First-principles data

We ran r2SCAN+rVV10//rev-vdW-DF2 on dissociation of adsorbed cyclo[C(CH3)(O)CHCCHCH] into cyclo[C(CH3)(O)CHCCCH]* and H* on Rh(100) (remark: not checked against measurements) and found that its ΔrE for separately adsorbed species is 0.07 eV.

When cyclo[C(CHCH)CCCHCH]* → CHCHCCHCHCC* on Al-terminated NiAl(100) is calculated with RPBE//rev-vdW-DF2 (remark: not checked against measurements), the ΔrE for separately adsorbed species is 0.67 eV.

We ran rev-vdW-DF2 on the reaction SiH2SiH2* → 2 SiH2* on Ni-terminated δ-Ni2Si(100) (axes b < a < c) precovered with 13.4 Si per nm² (A = 1.05 nm²) (remark: not checked against measurements; the surface itself rearranges) and found that its ΔrE for separately adsorbed species is -0.11 eV.

When the surface reaction cyclo[CH(SiCl2)CHCHCHCH](ads) → cyclo[CH(SiCl)CHCHCHCH](ads) + Cl(ads) on ScSi(010) with Sc/Si termination (cell with c < a < b) is calculated with RPBE//rev-vdW-DF2 (remark: not checked against measurements), the ΔrE for separately adsorbed species is -0.46 eV.

We ran PBE0-D3(BJ) on r2SCAN+rVV10 geometries on the reaction La-O + HF → La-F + H-O of one molecule with one La-O bond in amorphous phase of La2Hf2O7 (attack at La in 8-fold O coordination, breaking a typical 2.55 Å bond to O, which has 1 Hf and 3 La nearest neighbors and bond angles of 90°, 102° and 103° with that bond) (remark: the same calculation in r2SCAN+rVV10 missed its lab check on reaction energies; a learned potential made the glass; other bonds change too; the search is unsure in glasses with a metal; the molecule falls apart with no barrier; the attacked bond doesn't fully break) and found that its energy of the product minus that of the free molecule plus the empty glass is -0.30 eV.

When the elementary step CH3N(CH)CH2CN(CH)CH3* + * → CH3N(C)CH2CN(CH)CH3* + H* on Co(0001) is calculated with r2SCAN+rVV10//rev-vdW-DF2 (remark: not checked against measurements; its magnetic state may differ from rev-vdW-DF2's), the ΔrE for separately adsorbed species is -0.49 eV.

When the reaction Al(iPr-amd)(CH3)* → Al(CH3)* + iPr-amd* on Al/Cu-terminated θ-CuAl2(101) (iPr-amd: N,N'-diisopropylacetamidinate) is calculated with rev-vdW-DF2 (remark: this method puts whole depositions too far uphill), the ΔrE for separately adsorbed species is 0.39 eV.

We ran optB88-vdW//rev-vdW-DF2 on the surface dissociation step Hf(NH3)I* + * → Hf(NH3)* + I* on Hf/N-terminated HfN(100) (remark: this method puts whole depositions too far uphill) and found that its ΔrE for separately adsorbed species is 0.53 eV.

We ran rev-vdW-DF2 on the reaction Al(CH3CH(CH2)CH3)3Br* + ZrBr3* → Al(CH3CH(CH2)CH3)2Br* + Zr(CH3CH(CH2)CH3)Br3* on Al-terminated D023-ZrAl3(110) (remark: this method puts whole depositions too far uphill) and found that its ΔrE for separately adsorbed species is -0.92 eV.

We ran rev-vdW-DF2 on the reaction CH3CO* → CH3* + CO* on Ir(100) (remark: not checked against measurements) and found that its ΔrE for separately adsorbed species is -0.41 eV.

When the reaction TiCpCl3* → TiCl3* + (Cp)* on Si/Ti-terminated C54-TiSi2(131) (axes a < b < c) is calculated with rev-vdW-DF2 (remark: this method puts whole depositions too far uphill), the ΔrE for separately adsorbed species is -1.58 eV.

We ran RPBE//r2SCAN+rVV10 on the ligand transfer F* + Si(CH3)4 → CH3* + SiF(CH3)3, which hands CH3 to a top Sn atom (originally bonded to 5 O and 1 F) on fluorinated (110) surface of rutile SnO2 bearing 9.3 F atoms per nm² (cell area 1.29 nm²) (remark: not checked against measurements; sensitive to the slab's thickness; the product has a lower form) and found that its E_rxn, isolated reactants to isolated products is 0.81 eV and its energy change on desorption of the gaseous product is 0.29 eV.

We ran rev-vdW-DF2 on the reaction Si3H8* → SiH3SiHSiH3* + H* on Si-terminated IrSi(011) (axes b < a < c) precovered with 8.9 Cl per nm² (1.57 nm² cell) (remark: not checked against measurements; the layer rearranges into a higher form than its reference, and a lower one may exist) and found that its ΔrE for separately adsorbed species is -0.85 eV.

We ran rev-vdW-DF2//r2SCAN+rVV10 on the reaction O-H* + Ti(OiPr)4 → O-Ti(OiPr)3* + iPrOH (first ligand exchange) on hydroxylated m-ZrO2(-111) slab carrying 4.5 bridging OH groups per square nanometre (simulation cell of area 1.33 nm²) (remark: not checked against measurements) and found that its E(separated products) − E(separated reactants) is -2.36 eV, its ΔE_rxn (separated reactants → separated products, best site found) is -2.44 eV, its E(adsorbed products before desorption) − E(separated reactants) is -2.18 eV and its energy required to desorb the gaseous product is -0.18 eV.

We ran r2SCAN+rVV10//rev-vdW-DF2 on the reaction SiH2Cl2* → SiH2Cl* + Cl* on Si-terminated MnP-type RhSi(011) (axes b < a < c) precovered with 8.8 Cl per nm² (A = 1.58 nm²) (remark: not checked against measurements; the layer rearranges into a higher form than its reference, and a lower one may exist; an adsorbed state may be short-lived) and found that its ΔrE for separately adsorbed species is -0.08 eV.

When the reaction Sr-O + HCl → Sr-Cl + H-O of one molecule with one Sr-O bond in amorphous phase of SrTiO3 (for one 2.66 Å bond chosen for a low-energy transition state, attacked Sr bonded to 7 O, leaving O bonded to 1 Ti and 3 Sr at 81°, 107° and 136° to that bond) is calculated with r2SCAN+rVV10 (remark: this method missed its lab check on reaction energies; a learned potential made the glass; other bonds change too; the search is unsure in glasses with a metal; the molecule falls apart with no barrier), the energy of the product minus that of the free molecule plus the empty glass is -1.99 eV.

We ran RPBE//rev-vdW-DF2 on the reaction Ru(C6H6)(chd)* + O* → Ru(C6H6)* + cyclo[CH(O)CH2CH2CHCHCH]* on Ru(10-11) (chd: 1,3-cyclohexadiene) (remark: this method puts whole depositions too far uphill; an adsorbate's ring lies on the surface, and has nearly left its metal) and found that its ΔrE for separately adsorbed species is -0.76 eV.

We ran optB88-vdW//rev-vdW-DF2 on the reaction Al(N(CH3)2)Cl2* → AlCl2* + N(CH3)2* on Al/Cu-terminated η2-CuAl(001) (axes b < c < a) (remark: this method puts whole depositions too far uphill) and found that its ΔrE for separately adsorbed species is 0.62 eV.

When the etch step (*C)3Si• + F2(g) → (*C)3SiF + F(g) (the dangling bond taking F from F2) on 4H-SiC(0001), with one H on each top Si atom (0.98 nm² cell) is calculated with HSE06-D3(BJ)//r2SCAN+rVV10 (remark: not checked against measurements; on the hexagonally stacked one of this polytype's two terraces; other bonds change too), the E(separated products) − E(separated reactants) is -5.04 eV, the ΔE_rxn from isolated reactants to adsorbed products (before desorption) is -7.17 eV and the E_des of the gaseous product is 2.13 eV.

We ran rev-vdW-DF2 on the elementary step SiH2Br2* + * → SiH2Br* + Br* on Mo(321) (remark: not checked against measurements) and found that its ΔrE for separately adsorbed species is -3.30 eV.

We ran PBE0-D3(BJ) on r2SCAN+rVV10 geometries on the reaction Si-O + H2O → Si-OH + H-O of one molecule with one Si-O bond in amorphous phase of TiSi2O6 (one site chosen for a low-lying TS, bond length 1.61 Å, attacked Si neighbors: 4 O, leaving O neighbors: 1 Si + 2 Ti, angles to the bond: 111°, 138°) (remark: the same calculation in r2SCAN+rVV10 missed its lab check on reaction energies; a learned potential made the glass; other bonds change too; the search is unsure in glasses with a metal; the attacked bond doesn't fully break; counted from a lower form of the glass) and found that its energy of the product minus that of the free molecule plus the empty glass is -0.32 eV.

We ran optB88-vdW//rev-vdW-DF2 on the dissociation of adsorbed SiH3Cl into adsorbed SiH2Cl and H on the Ni-covered, Si-terminated NiSi2(111) surface (15.6 Ni nm⁻²) (A = 1.15 nm²) (remark: not checked against measurements) and found that its ΔrE for separately adsorbed species is 0.11 eV.

We ran r2SCAN+rVV10 on the reaction Si-N + CH3OH → Si-OCH3 + H-N of one molecule with one Si-N bond in amorphous SiBCN with 8 at.% H (Si28B24N54C8H10 model) (bond selected as typical, Si–N distance 1.78 Å, first shell of 4 N for the attacked Si and 3 Si for the leaving N, Si–N–Si angles involving the bond 111°, 122°) (remark: this method missed its lab check on reaction energies; the glass is a bond-switching model; this glass's gap and easiest reactions may be those of defects) and found that its energy of the product minus that of the free molecule plus the empty glass is 0.44 eV.

We ran optB88-vdW//rev-vdW-DF2 on the reaction Ta(NH3)Cp2* → Ta(NH2)Cp2* + H* on N-terminated ε-TaN(10-11) (remark: this method puts whole depositions too far uphill) and found that its ΔrE for separately adsorbed species is -1.44 eV.

When the surface dissociation step SiF2N(CH3)2* + * → SiFN(CH3)2* + F* on Co/Si-terminated CoSi2(110) is calculated with optB88-vdW//rev-vdW-DF2 (remark: not checked against measurements; the surface itself rearranges), the ΔrE for separately adsorbed species is 0.55 eV.

When Al(C2H5)3* + RuF5* -> Al(C2H5)3F* + RuF4* on Al/Ru-terminated RuAl (110) is calculated with rev-vdW-DF2 (remark: this method puts whole depositions too far uphill; a bond is so stretched that an adsorbate may be little more than its pieces), the ΔrE for separately adsorbed species is -1.28 eV.

When the elementary step SiH2F* + * → SiHF* + H* on Pt(111) is calculated with RPBE//rev-vdW-DF2 (remark: not checked against measurements), the ΔrE for separately adsorbed species is -0.98 eV.

We ran rev-vdW-DF2 on r2SCAN+rVV10 geometries on the reaction In-O + NH3 → In-NH2 + H-O of one molecule with one In-O bond in amorphous InGaZnO4 (at one 2.09 Å bond picked for a low transition state, with the attacked In bonded to 5 O, and the leaving O to 1 Zn and 2 In at angles of 93° and 132° to the bond) (remark: the same calculation in r2SCAN+rVV10 missed its lab check on reaction energies; a learned potential made the glass; other bonds change too; the search is unsure in glasses with a metal; includes a lasting rearrangement of the glass) and found that its energy of the product minus that of the free molecule plus the empty glass is 0.70 eV.

We ran HSE06-D3(BJ)//r2SCAN+rVV10 on the ligand transfer F* + Sn(acac)2 → acac* + SnF(acac), which hands acac to a top Sc atom (originally bonded to 5 F) on 5-coordinated surface site of ScF3 (100) (cell area 1.62 nm²) (remark: not checked against measurements) and found that its energy of reaction from the isolated reactants to the adsorbed products, without desorption is -1.82 eV and its ΔE_rxn (separated reactants → separated products, lowest-energy surface configuration found) is -1.16 eV.

We ran r2SCAN+rVV10//rev-vdW-DF2 on the reaction Al(C2H5)(Cp)* → Al(Cp)* + C2H5* on Al-terminated Ni2Al3(10-11) (remark: this method puts whole depositions too far uphill; an adsorbate's ring lies on the surface, and has nearly left its metal) and found that its ΔrE for separately adsorbed species is -0.08 eV.

When the reaction MoH2Cp2* → MoH2(cyclo[CCHCHCHCH])(Cp)* + H* on Mo/Si-terminated tetragonal MoSi2(110) is calculated with rev-vdW-DF2 (remark: this method puts whole depositions too far uphill; an adsorbate's ring lies on the surface, and has nearly left its metal), the ΔrE for separately adsorbed species is -0.80 eV.

When the reaction Si-H + H2 → Si-H + H2 of one molecule with one Si-H bond in amorphous Si46N32C26H28 (SiCN:H, [H] = 21 at.%) (for cleavage of one typical Si–H bond of length 1.49 Å, Si center bound to 1 H, 2 N and 1 C, departing H bound to 1 Si) is calculated with rev-vdW-DF2 on r2SCAN+rVV10 geometries (remark: the same calculation in r2SCAN+rVV10 missed its lab check on reaction energies; the glass is a bond-switching model; this glass's gap and easiest reactions may be those of defects; an exchange, so it measures only a rearrangement of the glass), the reaction energy E_rxn (w.r.t. the isolated molecule and bare glass, by-product outgassed, negative if downhill) is 0.00 eV.